| crystal | symmetry | method | remark | E_mix (ref. TaMoIr2Si2 and NbMoIr2Si2, both Pmc21) [meV atom⁻¹] |
|---|---|---|---|---|
| TaNbMo2Ir4Si4 | Pm | r²SCAN | doubtful | -0.085 |